First-principles data

## AlAs (space group F-43m) doped with Te to 1.4×10²¹ cm⁻³ (6.25% substitution of As), periodic array of neutral dopants, at the undoped r2SCAN lattice, site symmetry -43m
DFT (r2SCAN) results
remark: not checked against measurements
⟨d_NN⟩ around Te: 2.692 Å
distance of Te from the ideal lattice position: 0.00 Å
⟨d_NN⟩ of the replaced atom in the pure host: 2.459 Å